First-principles data

Formula & Case & Theory & Remark & Result \\
\hline
near-interface Ga dangling bond (N3 backbonds) + OH, Si$_3$N$_4$ on polar GaN & 0.6 Å inside GaN from interface 1, Si$_3$N$_4$/GaN on the (0001) Ga face & r2SCAN meta-GGA & one site in one model; the site was built around H, so may be tight; a lower structure may be missing; the passivant also bonds to other atoms; its depth differs with its charge; not checked against measurements & free-radical OH binding energy (positive for binding), total charge 0 unchanged 5.49 eV; E$_b$(OH) relative to the isolated OH radical, E$_b$ > 0 if bound, E$_F$ = E$_V$ of GaN 3.52 eV; binding energy of OH relative to the free radical (positive = bound), Fermi energy at the GaN gap centre 4.70 eV \\
Ge dangling bond (backed by two Si and one Ge) with added OH near the interface of SiO2 on relaxed Si0.25Ge0.75(001) & at a depth of 0.9 Å in the Si$_{0.25}$Ge$_{0.75}$ from interface 1 & HSE06 hybrid DFT & one site in one model; the site was built around H, so may be tight; a lower structure may be missing; not checked against measurements & free-radical OH binding energy (positive for binding), total charge 0 unchanged 3.87 eV; E$_b$(OH) relative to the isolated OH radical, E$_b$ > 0 if bound, E$_F$ = E$_V$ of Si$_{0.25}$Ge$_{0.75}$ 3.87 eV; binding energy of OH relative to the free radical (positive = bound), Fermi energy at the Si$_{0.25}$Ge$_{0.75}$ gap centre 3.68 eV; E$_b$(OH) relative to the isolated OH radical, E$_b$ > 0 if bound, E$_F$ = E$_C$ of Si$_{0.25}$Ge$_{0.75}$ 3.26 eV \\